{"compound": "Zr2RhB6", "space_group": "Pbam", "system": "(231) surface", "method": "DFT-r2SCAN", "surface energy σ [J m-2]": 2.13}
{"compound": "GdCr7N16", "space_group": "P-6m2", "system": "(10-10) surface", "method": "DFT-r2SCAN", "surface energy σ [J m-2]": 0.71}
{"compound": "(001)-oriented CoPt surface", "space_group": "P4/nmm, tetragonal", "method": "DFT-r2SCAN", "surface energy σ [J m-2]": 1.69}
{"compound": "(111)-oriented Zr6CuAu2 surface", "space_group": "Fmmm, orthorhombic", "method": "DFT-r2SCAN", "surface energy σ [J m-2]": 1.87}
{"compound": "(100)-oriented Ba4As2Te surface", "space_group": "Pnma, orthorhombic", "method": "r2SCAN+rVV10", "surface energy σ [J m-2]": 0.58}
{"compound": "(101)-oriented ordered Ge0.4375Si0.5625 surface", "space_group": "P1, triclinic", "method": "DFT-r2SCAN", "surface energy σ [J m-2]": 1.37}
{"compound": "(100)-oriented Sc15N17 surface", "space_group": "I4mm, tetragonal", "method": "r2SCAN+rVV10", "surface energy σ [J m-2]": 1.41}
{"compound": "(110)-oriented Ba3ZnO4 surface", "space_group": "P4/mmm, tetragonal", "method": "DFT-r2SCAN", "surface energy σ [J m-2]": 0.55}
{"compound": "(331)-oriented Th2InSb surface", "space_group": "Fm-3m, cubic", "method": "r2SCAN+rVV10", "surface energy σ [J m-2]": 0.91}
{"compound": "(0001)-oriented Al4GeSe3 surface", "space_group": "P-3m1, trigonal", "method": "DFT-r2SCAN", "surface energy σ [J m-2]": 0.03}
{"compound": "(100)-oriented CsScTe2 surface", "space_group": "I4/mcm, tetragonal", "method": "DFT-r2SCAN", "surface energy σ [J m-2]": 0.16}
{"compound": "CdZn2F6", "space_group": "Pnma", "system": "(011) surface", "method": "DFT-r2SCAN", "surface energy σ [J m-2]": 0.64}
{"compound": "TiIrGe", "space_group": "F-43m", "system": "(311) surface", "method": "DFT-r2SCAN", "surface energy σ [J m-2]": 1.56}
{"compound": "(001)-oriented HfGeO4 surface", "space_group": "P2_1/c, monoclinic", "method": "DFT-r2SCAN", "remark": "perhaps lowered by a distortion", "surface energy σ [J m-2]": 0.70}
{"compound": "(221)-oriented Mo3Ir surface", "space_group": "Pm-3n, cubic", "method": "DFT-PBEsol", "surface energy σ [J m-2]": 3.24}
{"compound": "(02-21)-oriented Ba3Pt2 surface", "space_group": "R-3, rhombohedral", "method": "r2SCAN+rVV10", "surface energy σ [J m-2]": 0.62}
{"compound": "BaAs", "space_group": "P-62m", "system": "(11-20) surface", "method": "DFT-r2SCAN", "remark": "may be polar", "surface energy σ [J m-2]": 0.68}
{"compound": "Ru4ZnSi3", "space_group": "P4/mmm", "system": "(113) surface", "method": "DFT-r2SCAN", "surface energy σ [J m-2]": 2.15}
{"compound": "Be4Se3S", "space_group": "P63mc", "system": "(11-20) surface", "method": "DFT-r2SCAN", "surface energy σ [J m-2]": 0.52}
{"compound": "(031)-oriented SrPa2O6 surface", "space_group": "Immm, orthorhombic", "method": "DFT-r2SCAN", "surface energy σ [J m-2]": 0.71}
{"compound": "(0001)-oriented CaLa2SnO6 surface", "space_group": "R-3, rhombohedral", "method": "DFT-r2SCAN", "surface energy σ [J m-2]": 1.23}
{"compound": "(011)-oriented Rh8CdZn7Sb8 surface", "space_group": "Immm, orthorhombic", "method": "r2SCAN+rVV10", "surface energy σ [J m-2]": 1.16}
{"compound": "(411)-oriented Cu17GaP9 surface", "space_group": "I-4m2, tetragonal", "method": "DFT-r2SCAN", "surface energy σ [J m-2]": 0.88}
{"compound": "(010)-oriented Zr3ZnO surface", "space_group": "Cmcm, orthorhombic", "method": "DFT-r2SCAN", "surface energy σ [J m-2]": 1.60}